DFT results

formula  theory  result
In0.625Ga0.375As0.375P0.625/Al0.375In0.625As heterojunction, (001) orientation, at the in-plane lattice constant of Al0.375In0.625As  HSE06 + SOC  ΔEc (Al0.375In0.625As relative to In0.625Ga0.375As0.375P0.625) 0.129 eV; ΔEv (In0.625Ga0.375As0.375P0.625 relative to Al0.375In0.625As) 0.0450 eV; calculated Eg(In₀.₆₂₅Ga₀.₃₇₅As₀.₃₇₅P₀.₆₂₅) 0.960 eV; calculated Eg(In₀.₆₂₅Al₀.₃₇₅As) 1.13 eV
GaSb₀.₅₆₂₅As₀.₄₃₇₅/In₀.₁₈₇₅Ga₀.₈₁₂₅As₀.₅Sb₀.₅ heterojunction, (001) orientation, at the in-plane lattice constant of InAs  HSE06 + SOC  ΔEc (In0.1875Ga0.8125As0.5Sb0.5 relative to GaSb0.5625As0.4375) -0.0608 eV; ΔEv (GaSb0.5625As0.4375 relative to In0.1875Ga0.8125As0.5Sb0.5) 0.103 eV; calculated Eg(GaAs₀.₄₃₇₅Sb₀.₅₆₂₅) 0.287 eV; calculated Eg(In₀.₁₈₇₅Ga₀.₈₁₂₅As₀.₅Sb₀.₅) 0.329 eV